Relaxed structures from a DFT study of interstitial Li at the As core of the 90° Shockley partial in BAs (F-43m)

They can include metastable forms and reference structures, such as a clean host or a free molecule. Learned potentials proposed many of the starting structures, and made any amorphous part.

The defect in the dipole's cell (As288B288Li, charge -3), relaxed in r2SCAN:
577
Lattice="16.5858 -16.6472 0.0114 18.557 16.6472 -0.0169 0 0 13.5337" pbc="T T T"
As 17.338 -14.206 0.037
B 19.246 -13.492 0.033
As 13.286 -11.454 0.024
As 19.156 -11.421 0.023
B 15.238 -10.742 0.026
B 21.07 -10.698 0.015
As 9.28 -8.691 0.017
As 15.202 -8.66 0.019
As 21.04 -8.645 0.011
B 11.253 -7.971 0.005
B 17.16 -7.965 0.018
As 17.178 -5.889 0.018
As 22.983 -5.913 0
B 24.923 -5.261 0.009
B 7.256 -5.174 0.013
B 13.26 -5.178 0.013
B 19.139 -5.198 0.014
As 24.954 -3.22 0.003
As 30.641 -3.202 0.013
As 7.191 -3.08 0.008
As 13.337 -3.09 0.015
As 19.22 -3.125 0.017
B 26.89 -2.637 0.022
B 3.221 -2.429 0.034
B 15.349 -2.417 0.016
B 21.185 -2.441 0.009
As 21.345 -0.365 0.016
As 32.34 -0.374 0.038
As 15.562 -0.341 0.029
B 17.544 0.348 0.017
As 17.779 2.422 0.015
As 29.995 2.353 0.031
As 6.492 2.492 0.012
As 12.057 2.556 0.027
B 19.768 3.117 0.013
B 31.938 3.115 0.022
B 13.993 3.179 0.012
As 14.072 5.229 0.007
As 19.88 5.192 0.01
B 27.841 5.83 0.002
B 16.015 5.906 0.008
B 21.864 5.876 0.009
As 16.05 7.967 0.007
As 21.9 7.961 0.008
B 12.196 8.635 -0.004
B 23.872 8.65 0.006
B 17.992 8.663 0.007
As 12.189 10.668 -0.003
As 17.977 10.734 0.008
As 23.858 10.747 0.005
B 14.105 11.388 0
B 19.916 11.433 0.009
As 19.843 13.509 0.014
B 15.946 14.184 0.012
As 3.007 -0.336 0.082
B 30.371 0.282 0.066
B 1.019 0.354 0.058
B 6.746 0.396 0.085
As 27.21 -0.656 0.163
B 11.596 0.572 0.302
B 9.946 0.569 0.998
As 9.323 2.546 1.53
As 10.301 -3.009 1.595
B 7.362 5.977 1.645
As 14.417 -14.221 1.726
B 16.34 -13.502 1.726
As 16.24 -11.43 1.717
As 22.042 -11.39 1.698
B 12.256 -10.792 1.713
B 18.175 -10.728 1.713
As 12.235 -8.68 1.704
As 18.139 -8.656 1.709
As 23.931 -8.639 1.679
B 8.288 -7.972 1.709
B 14.209 -7.973 1.712
B 20.08 -7.954 1.704
B 25.871 -7.99 1.693
As 25.871 -5.96 1.698
As 14.227 -5.878 1.712
As 20.098 -5.89 1.704
As 8.289 -5.845 1.699
B 27.815 -5.347 1.708
B 16.208 -5.195 1.711
B 22.047 -5.207 1.696
B 10.278 -5.129 1.653
As 27.816 -3.34 1.713
As 4.247 -3.104 1.726
As 16.289 -3.115 1.716
As 22.117 -3.14 1.7
B 29.7 -2.568 1.719
B 24.074 -2.485 1.697
B 6.202 -2.365 1.736
B 12.381 -2.355 1.688
B 18.275 -2.426 1.711
As 18.449 -0.35 1.721
As 24.214 -0.41 1.704
B 26.202 0.237 1.706
B 20.43 0.335 1.714
B 33.261 0.341 1.721
B 14.683 0.363 1.732
As 26.74 2.295 1.709
As 14.89 2.44 1.706
As 20.711 2.407 1.708
As 3.646 2.457 1.718
B 28.883 2.96 1.706
B 16.851 3.127 1.707
B 22.743 3.087 1.724
B 5.52 3.2 1.695
B 11.173 3.312 1.687
As 28.828 5.1 1.7
As 16.958 5.199 1.701
As 22.842 5.17 1.703
As 11.201 5.316 1.691
B 24.851 5.825 1.703
B 13.14 5.938 1.695
B 18.92 5.893 1.701
As 24.873 7.946 1.696
As 13.159 7.974 1.695
As 18.961 7.969 1.7
B 15.09 8.662 1.697
B 20.921 8.664 1.699
As 15.073 10.717 1.699
As 20.909 10.747 1.701
B 16.996 11.423 1.7
B 22.865 11.455 1.7
As 16.925 13.491 1.702
B 18.837 14.201 1.703
As 18.637 16.293 1.715
As 29.451 -0.533 1.759
As 12.72 -0.283 1.772
B 3.977 0.377 1.784
As 6.041 -0.264 1.878
As 9.841 -0.236 3.032
B 9.402 -2.3 3.295
As 27.092 -0.593 3.306
B 8.348 3.284 3.253
As 8.33 5.307 3.315
As 17.338 -14.204 3.419
B 19.246 -13.488 3.417
As 13.287 -11.456 3.405
As 19.156 -11.42 3.405
B 15.238 -10.743 3.406
B 21.074 -10.71 3.396
As 9.277 -8.695 3.399
As 15.204 -8.662 3.402
As 21.043 -8.651 3.394
B 11.246 -7.962 3.39
B 17.161 -7.966 3.4
B 22.975 -7.959 3.377
As 17.181 -5.89 3.399
As 22.985 -5.912 3.387
As 11.254 -5.841 3.373
B 24.926 -5.261 3.386
B 13.248 -5.163 3.404
B 19.142 -5.196 3.396
B 7.308 -5.115 3.401
As 24.955 -3.217 3.396
As 30.646 -3.205 3.417
As 13.303 -3.066 3.413
As 19.228 -3.123 3.397
As 7.298 -2.976 3.398
B 26.889 -2.606 3.388
B 3.202 -2.433 3.411
B 15.331 -2.41 3.412
B 21.192 -2.437 3.395
As 21.373 -0.362 3.396
As 32.357 -0.372 3.412
As 2.98 -0.339 3.43
B 23.349 0.28 3.427
B 30.399 0.287 3.407
B 1.006 0.355 3.416
B 11.782 0.397 3.447
B 17.53 0.35 3.427
As 23.707 2.345 3.416
As 17.779 2.424 3.402
As 29.994 2.353 3.394
As 12.02 2.485 3.375
As 6.47 2.561 3.401
B 25.802 2.982 3.426
B 13.969 3.143 3.393
B 19.769 3.119 3.399
B 31.937 3.114 3.392
As 25.839 5.106 3.408
As 14.06 5.208 3.387
As 19.883 5.196 3.393
B 27.835 5.824 3.393
B 16.007 5.894 3.391
B 21.869 5.884 3.393
B 10.249 5.977 3.375
As 10.251 8.002 3.382
As 16.044 7.96 3.389
As 21.908 7.972 3.39
B 12.198 8.64 3.39
B 17.987 8.658 3.391
B 23.887 8.669 3.387
As 12.192 10.67 3.394
As 17.972 10.73 3.392
As 23.886 10.781 3.386
B 14.109 11.388 3.399
B 19.909 11.43 3.392
As 19.833 13.505 3.394
B 15.951 14.185 3.397
As 15.533 -0.334 3.452
B 6.929 0.566 3.702
B 8.57 0.561 4.409
As 9.187 2.527 4.931
As 10.288 -3.01 5.046
B 7.371 5.966 5.031
As 14.404 -14.226 5.111
B 16.333 -13.508 5.11
As 16.236 -11.434 5.101
As 22.039 -11.381 5.095
B 12.276 -10.762 5.094
B 18.171 -10.731 5.097
As 12.249 -8.665 5.083
As 18.135 -8.66 5.093
As 23.937 -8.64 5.064
B 8.286 -7.977 5.091
B 14.217 -7.964 5.091
B 20.074 -7.961 5.086
B 25.873 -7.971 5.079
As 8.288 -5.853 5.089
As 14.235 -5.877 5.089
As 20.092 -5.899 5.087
As 25.873 -5.938 5.083
B 27.814 -5.298 5.089
B 16.215 -5.194 5.09
B 22.032 -5.216 5.079
B 10.271 -5.131 5.071
As 27.803 -3.266 5.092
As 22.108 -3.16 5.083
As 4.227 -3.122 5.093
As 16.301 -3.117 5.092
B 24.037 -2.492 5.082
B 29.674 -2.5 5.097
B 6.16 -2.369 5.089
B 18.287 -2.425 5.089
B 12.331 -2.35 5.126
As 24.336 -0.464 5.073
As 18.48 -0.35 5.097
As 29.532 -0.402 5.109
B 20.457 0.34 5.087
B 27.501 0.26 5.098
B 33.267 0.339 5.111
B 3.855 0.373 5.133
As 26.966 2.302 5.087
As 14.873 2.439 5.096
As 20.718 2.412 5.087
As 3.642 2.463 5.098
B 16.845 3.123 5.09
B 22.739 3.09 5.086
B 28.945 3.057 5.089
B 5.523 3.22 5.097
B 11.124 3.183 5.062
As 28.873 5.149 5.082
As 11.173 5.243 5.063
As 16.955 5.198 5.085
As 22.84 5.172 5.083
B 24.841 5.845 5.081
B 13.12 5.901 5.077
B 18.92 5.89 5.084
As 13.148 7.948 5.077
As 18.96 7.966 5.082
As 24.869 7.953 5.078
B 15.085 8.644 5.081
B 20.92 8.659 5.082
As 15.074 10.701 5.084
As 20.905 10.74 5.081
B 16.996 11.421 5.085
B 22.857 11.442 5.078
As 16.929 13.493 5.089
B 18.845 14.202 5.09
As 18.659 16.296 5.105
As 5.804 -0.285 5.18
As 12.485 -0.259 5.248
B 14.56 0.37 5.153
As 8.676 -0.265 6.411
B 9.134 -2.33 6.67
B 23.356 0.278 6.731
B 25.803 2.986 6.744
B 8.345 3.264 6.664
As 8.321 5.293 6.718
As 17.339 -14.205 6.805
B 19.247 -13.492 6.8
As 13.284 -11.454 6.79
As 19.156 -11.421 6.79
B 15.237 -10.742 6.792
B 21.07 -10.697 6.782
As 9.278 -8.695 6.783
As 15.202 -8.66 6.786
As 21.041 -8.644 6.778
B 11.251 -7.973 6.772
B 17.16 -7.964 6.785
B 22.973 -7.956 6.759
As 11.268 -5.863 6.755
As 17.179 -5.888 6.784
As 22.984 -5.91 6.767
B 24.923 -5.258 6.777
B 7.256 -5.174 6.78
B 13.259 -5.179 6.78
B 19.141 -5.196 6.78
As 24.954 -3.215 6.77
As 30.64 -3.201 6.78
As 7.191 -3.08 6.775
As 13.337 -3.091 6.781
As 19.225 -3.123 6.783
B 26.885 -2.6 6.79
B 3.221 -2.429 6.801
B 15.349 -2.417 6.782
B 21.19 -2.436 6.774
As 21.375 -0.362 6.775
As 32.342 -0.372 6.803
As 15.562 -0.341 6.794
B 17.544 0.348 6.78
B 30.375 0.285 6.825
B 1.022 0.355 6.827
As 23.71 2.345 6.753
As 17.782 2.422 6.781
As 29.987 2.354 6.793
As 6.492 2.493 6.779
As 12.057 2.556 6.794
B 19.772 3.116 6.778
B 31.932 3.114 6.788
B 13.992 3.179 6.779
As 25.838 5.108 6.754
As 14.072 5.228 6.774
As 19.882 5.191 6.776
B 27.834 5.825 6.768
B 16.015 5.907 6.775
B 21.866 5.874 6.775
B 10.247 5.958 6.751
As 10.249 7.991 6.754
As 16.05 7.967 6.774
As 21.901 7.959 6.774
B 12.195 8.637 6.763
B 23.873 8.649 6.772
B 17.992 8.664 6.774
As 12.188 10.671 6.764
As 17.977 10.734 6.776
As 23.859 10.747 6.771
B 14.105 11.389 6.767
B 19.916 11.434 6.776
As 19.844 13.509 6.781
B 15.946 14.185 6.778
As 27.084 -0.591 6.885
As 3.009 -0.336 6.85
B 6.746 0.396 6.852
B 11.595 0.572 7.069
B 9.946 0.569 7.765
As 9.323 2.546 8.297
As 23.931 -8.639 8.445
B 10.278 -5.129 8.42
As 10.301 -3.009 8.362
B 7.362 5.977 8.412
As 14.416 -14.221 8.491
B 16.339 -13.502 8.492
As 16.24 -11.43 8.483
As 22.042 -11.39 8.464
B 12.253 -10.794 8.479
B 18.174 -10.728 8.48
As 12.234 -8.681 8.47
As 18.139 -8.656 8.475
B 8.288 -7.973 8.475
B 14.208 -7.973 8.478
B 20.079 -7.954 8.471
B 25.871 -7.99 8.46
As 25.87 -5.96 8.463
As 14.226 -5.878 8.478
As 20.098 -5.889 8.471
As 8.289 -5.846 8.466
B 27.811 -5.337 8.471
B 16.208 -5.195 8.477
B 22.047 -5.205 8.463
As 27.809 -3.324 8.473
As 4.247 -3.104 8.493
As 16.289 -3.115 8.481
As 22.118 -3.138 8.465
B 29.693 -2.559 8.479
B 24.074 -2.478 8.465
B 6.202 -2.365 8.503
B 12.381 -2.355 8.454
B 18.275 -2.426 8.475
As 29.412 -0.528 8.486
As 24.219 -0.4 8.456
As 12.72 -0.283 8.538
As 18.451 -0.35 8.481
B 20.431 0.335 8.465
B 26.177 0.261 8.472
B 33.26 0.341 8.486
B 14.683 0.363 8.497
As 26.726 2.287 8.461
As 14.89 2.44 8.472
As 20.721 2.405 8.468
As 3.646 2.457 8.485
B 28.868 2.956 8.47
B 16.851 3.126 8.472
B 22.762 3.076 8.463
B 5.52 3.2 8.462
B 11.173 3.312 8.454
As 28.825 5.097 8.464
As 16.958 5.199 8.467
As 22.846 5.162 8.464
As 11.201 5.316 8.458
B 24.852 5.823 8.461
B 13.14 5.938 8.461
B 18.92 5.893 8.466
As 24.874 7.944 8.46
As 13.159 7.974 8.46
As 18.962 7.969 8.466
B 15.089 8.662 8.464
B 20.921 8.664 8.464
As 15.073 10.718 8.465
As 20.909 10.747 8.467
B 16.996 11.424 8.466
B 22.865 11.455 8.466
As 16.924 13.491 8.468
B 18.837 14.201 8.47
As 18.636 16.293 8.482
As 6.041 -0.264 8.645
B 3.978 0.377 8.552
As 9.841 -0.236 9.799
B 8.348 3.284 10.02
B 22.974 -7.96 10.144
As 11.254 -5.841 10.14
B 9.402 -2.3 10.062
As 27.089 -0.59 10.061
B 30.378 0.283 10.146
As 29.995 2.352 10.149
As 12.02 2.485 10.141
As 8.33 5.307 10.081
B 10.249 5.977 10.142
As 10.251 8.002 10.148
As 17.337 -14.205 10.185
B 19.246 -13.488 10.184
As 13.286 -11.456 10.17
As 19.155 -11.421 10.172
B 15.238 -10.744 10.172
B 21.074 -10.711 10.163
As 9.277 -8.695 10.165
As 15.204 -8.663 10.168
As 21.042 -8.652 10.16
B 11.247 -7.961 10.156
B 17.16 -7.967 10.166
As 17.18 -5.891 10.165
As 22.983 -5.914 10.153
B 24.924 -5.264 10.152
B 13.248 -5.163 10.17
B 19.14 -5.197 10.162
B 7.308 -5.115 10.168
As 24.955 -3.223 10.156
As 30.642 -3.2 10.177
As 13.304 -3.066 10.179
As 19.224 -3.125 10.162
As 7.298 -2.976 10.165
B 26.885 -2.601 10.156
B 3.202 -2.433 10.178
B 15.331 -2.41 10.178
B 21.186 -2.438 10.158
As 21.353 -0.362 10.151
As 32.345 -0.373 10.171
As 2.979 -0.339 10.197
As 15.533 -0.335 10.217
B 23.317 0.281 10.16
B 1.004 0.355 10.183
B 11.783 0.397 10.213
B 17.531 0.35 10.189
As 23.701 2.346 10.175
As 17.779 2.424 10.165
As 6.47 2.561 10.168
B 25.801 2.994 10.173
B 13.969 3.142 10.16
B 19.768 3.118 10.155
B 31.937 3.113 10.156
As 25.836 5.113 10.169
As 14.06 5.208 10.153
As 19.883 5.196 10.156
B 27.836 5.825 10.157
B 16.008 5.894 10.157
B 21.869 5.884 10.151
As 16.044 7.96 10.155
As 21.908 7.972 10.153
B 12.197 8.64 10.154
B 17.987 8.658 10.157
B 23.887 8.669 10.15
As 12.191 10.671 10.155
As 17.972 10.73 10.158
As 23.886 10.781 10.152
B 14.106 11.391 10.163
B 19.909 11.43 10.158
As 19.832 13.505 10.16
B 15.948 14.185 10.161
B 6.929 0.566 10.469
B 8.571 0.561 11.176
As 9.187 2.527 11.698
As 12.25 -8.663 11.85
As 23.937 -8.641 11.831
B 25.873 -7.973 11.846
As 25.873 -5.941 11.849
B 22.028 -5.223 11.846
B 10.271 -5.131 11.837
As 22.095 -3.17 11.849
As 10.288 -3.009 11.812
B 24.026 -2.523 11.846
As 24.233 -0.503 11.8
As 26.996 2.338 11.818
As 20.704 2.414 11.848
B 22.717 3.102 11.832
B 11.124 3.183 11.829
As 11.173 5.243 11.829
As 22.833 5.181 11.844
As 28.878 5.155 11.847
B 24.838 5.85 11.842
B 13.12 5.901 11.843
B 18.92 5.89 11.849
B 7.37 5.965 11.798
As 13.148 7.948 11.842
As 18.96 7.965 11.848
As 24.867 7.957 11.844
B 15.084 8.645 11.847
B 20.92 8.658 11.847
As 15.073 10.702 11.848
As 20.905 10.739 11.847
B 22.857 11.441 11.845
As 14.403 -14.226 11.876
B 16.332 -13.509 11.876
As 16.235 -11.435 11.867
As 22.039 -11.382 11.862
B 12.28 -10.759 11.86
B 18.17 -10.733 11.864
As 18.134 -8.662 11.859
B 8.286 -7.976 11.857
B 14.218 -7.964 11.858
B 20.072 -7.964 11.853
As 8.288 -5.852 11.855
As 14.235 -5.876 11.855
As 20.088 -5.903 11.853
B 27.816 -5.305 11.852
B 16.215 -5.195 11.857
As 27.805 -3.277 11.851
As 4.227 -3.123 11.86
As 16.3 -3.118 11.859
B 29.673 -2.503 11.862
B 6.16 -2.37 11.856
B 18.285 -2.426 11.856
B 12.332 -2.35 11.893
As 18.474 -0.35 11.863
As 29.532 -0.402 11.868
As 5.804 -0.285 11.947
B 27.496 0.244 11.862
B 20.448 0.341 11.85
B 33.256 0.338 11.873
B 3.855 0.373 11.9
B 14.561 0.37 11.92
As 14.874 2.439 11.862
As 3.641 2.463 11.865
B 16.846 3.122 11.855
B 28.975 3.064 11.855
B 5.523 3.22 11.864
As 16.956 5.197 11.851
B 16.995 11.421 11.851
As 16.927 13.494 11.854
B 18.843 14.201 11.856
As 18.653 16.295 11.87
As 12.486 -0.259 12.015
As 8.676 -0.265 13.178
Li 25.508 0.855 13.161
B 9.134 -2.33 13.437
B 8.345 3.264 13.431
B 22.973 -7.958 13.526
As 11.268 -5.862 13.522
B 23.305 0.272 13.507
As 23.639 2.388 13.527
B 25.817 3.038 13.519
As 25.838 5.133 13.522
As 8.321 5.292 13.485
B 10.247 5.957 13.518
As 10.249 7.99 13.521
